First-principles data

Compound & Case & Theory & ¹¹B quadrupolar coupling constant CQ [MHz] & Integrated spin magnetization in the atom's Voronoi volume [electrons] \\
\hline
h-boron nitride & (B(N)–O(N)) defect complex, at the measured lattice, charge 0, spin 1/2, about C1 symmetry, nucleus: B with 2 N at 1.45 Å and 1 B at 1.58 Å, 1.58 Å from the atom with the most spin & r2SCAN on HSE06 geometries & 4.48 & 0.069 \\